Formula	Symmetry	Case	Theory	Remark	Calculated band gap [eV]	observed
Sc2Se2Te	Immm	at 1 GPa	CAM-B3LYP	-	3.9	-
hexagonal MgTi5 intermetallic	#187	-	HSE	-	0.0	-
tetragonal barium titanium sulfide Ba3Ti2S7	#139	external pressure of 1 GPa	optB88-vdW	-	0.0	-
monoclinic K2TeBr4I2	#12	-	r²SCAN	-	2.0	-
orthorhombic iridium gallium sulfide IrGaS	#31	-	SOGGA	-	0.6	-
SrCaO2	I41/amd	-	GW (G0W0 from HSE06)	-	6.0	-
cubic sodium potassium telluride NaKTe	#216	-	r²SCAN	-	2.6	-
monoclinic BiSbNb2O8	#8	-	HISS	-	3.8	-
NaS	Immm	-	M06-SX	-	2.4	-
trigonal titanium tin sulfide TiSnS4	#156	ε_biax = -3% in the (0001) plane	HISS	-	1.2	-
VPd3	Pm-3m	+2.25% uniaxial strain along [111], other dimensions held	r²SCAN+SOC	not the ground state	0.0	-
MgWRh2	Cmmm	-	r²SCAN+rVV10	-	0.0	-
Al2HF5	C2	-	evGW0@PBEsol	-	11.5	-
cubic yttrium indium bismuth oxide Y6InBiO2	#225	uniaxial strain ε = +0.5% along [110]	TASK	-	0.0	-
monoclinic GaIn2Cd3P3Se3	#8	external pressure of 1 GPa	DFT-LDA	-	0.5	-
2H-TaSe2	-	uniaxial strain ε = +1.6% along [1-100]	HSE06+D3(BJ)	-	0.0	unstrained TaSe2 (2H, P63/mmc): band gap = 0 eV (a metal, no gap)
KH2N	Cm	-	DFT-LDA	-	1.8	-
trigonal ordered AlP0.25As0.75	#156	-	HISS	-	2.7	-
trigonal Ga3InTe3Se	#156	ε_biax = -1.5% in the (0001) plane	HSE06+D3	-	1.3	-
orthorhombic calcium rhodium copper boride Ca2Rh3Cu2B4	#69	-	r²SCAN	-	0.0	-
monoclinic TeCl3	#8	external pressure of 6 GPa	HSE06+D3	-	3.6	-
monoclinic sodium yttrium scandium sulfide Na2YScS4	#10	-	HSE	-	2.9	-
stannite-type SnZnAg2S4	-	-	HSE	-	1.4	-
Mg5NiO6	C2/m	-	AK13	-	2.7	-
orthorhombic AlInPSb	#25	-	B3LYP	-	1.1	-
hexagonal zinc molybdenum nitride ZnMoN2	#194	ε_biax = -0.5% in the (0001) plane	HSE	-	1.0	-
NbMo2Si6	C222	+1% biaxial strain in the (001) plane	DFT-LDA	-	0.0	-
NiAs-type ScTe	-	+2% [1-100] uniaxial strain, lateral dimensions fixed	v2-sregTM	-	0.0	-
rocksalt AlN	-	uniaxial strain ε = +0.8% along [111]	HSE	-	6.0	unstrained AlN (wurtzite, P63mc): band gap = 6.2 eV (298 K)
orthorhombic strontium tin sulfide SrSn4S5	#71	-	vdW-DF2	-	0.7	-
rhombohedral zirconium indium arsenide Zr2InAs	#160	-	HSE	-	0.0	-
trigonal ZnSiN2	#156	external pressure of 12 GPa	r²SCAN	-	1.5	-